[r²SCAN molecular dynamics] initially bare monoclinic HfO2(-111), after adding 5.3 HF per nm², one impact of a neutral 25 eV Ar atom, incident along the normal, on a line that passes 1.68 Å from H 0.8 Å below the top and 1.51 Å from O 1.7 Å below the top, slab at 0 K (remark: the total energy wasn't well conserved; one trajectory, not a mean): maximum recoil energy Er,max of O slab atoms = 2.07 eV, maximum recoil energy Er,max of Hf slab atoms = 8.98 eV, maximum recoil energy Er,max of F slab atoms = 0.27 eV, maximum recoil energy Er,max of H slab atoms = 0.25 eV